We ran DFT-HSE06 on the complex formed by a substitutional Mg impurity at the Si site and a Si monovacancy in 4H-SiC in P63mc (on two quasi-cubic Si lattice sites, total spin moment 1 μB in the -1 charge state and 2 μB in the -2 charge state, a metastable rather than ground state in the -2 charge state) (remark: the same atoms are lower as another defect; may be a broken-symmetry spin state; the spin is unsure; the pair isn't bound at some charges; from an extrapolated curve; such barriers missed their lab check, and real ones can be far lower) and found that its classical barrier to hole trapping by the defect in charge state -2, from configuration-coordinate curves is 1.02 eV.